crystal & symmetry & case & method & result \\
\hline
In5GaAs2Bi4 & C2 & on the lattice of In5GaAs2Sb4 & DFT-r2SCAN & mean distance to the nearest neighbour 2.637 Å; mean distance from the Bi site to its 4 nearest neighbours 2.828 Å \\
Hf₂Ti₂O & No. 164 & - & r2SCAN-L & calculated band gap 0.0 eV \\
AgSn₂ & No. 225 & (111) in-plane biaxial strain of -0.8% & DFT-HSE06 & calculated band gap 0.0 eV \\
Mg₂TiZn₆ & No. 191 & - & SevenNet-l3i5 (machine-learned potential) & lowest optical phonon at the zone centre (negative if imaginary) 53.84 cm⁻¹ \\